Computed values

Calculations on In2Al2GaP4As (Imm2) with DFT-PBEsol yield a formation enthalpy of -0.4 eV/atom. With N12, we obtain for NH4At (Imm2, No. 44) an average volume per atom of 18 Å³/atom. With hybrid DFT (HSE06), we obtain for Ga2Al3P3Sb2 (R3m, No. 160) a formation enthalpy of -0.4 eV/atom. Calculations on TiP2O6F2 (P-3m1, No. 164) (-0.75% (0001) biaxial strain) with r2SCAN+D3(BJ) yield an average volume per atom of 13 Å³/atom. Calculations on LiLuS2 (P-3m1, No. 164) with DFT-PBEsol yield an average volume per atom of 19 Å³/atom. With PET-OMat-S (machine-learned potential), we obtain for MnCo2Sn (Fm-3m, No. 225) (under biaxial strain of +3% in the (001) plane, other dimensions fixed) a wavenumber of the lowest-lying optical phonon at the Brillouin zone centre (negative if imaginary) of 174.7 1/cm. With MACE-MPA-0 (machine-learned potential), we obtain for RbIrS2 (R-3m, No. 166) an average volume per atom of 25 Å³/atom. Calculations on LiZrPdGa (F-43m, No. 216) with WC yield an average volume per atom of 16 Å³/atom. With DFT-PBEsol, we obtain for Ag2SiSTe2 (Cmc2_1, No. 36) a bulk modulus B of 52 GPa. With DFT-PBEsol, we obtain for CaSc2ZrO6 (R-3, No. 148) (remark: without LO-TO splitting) a highest phonon wavenumber at q = 0 (without LO–TO splitting) of 621 1/cm. Calculations on LaAuSe2 (C2/m, No. 12) (-2% (001) biaxial strain) with hybrid DFT (HSE06) yield a calculated Eg of 1.7 eV. Calculations on WTiSiN (Pmm2) with DFT (r2SCAN) yield an electron-phonon resistivity at 300 K of 33 micro-ohm cm.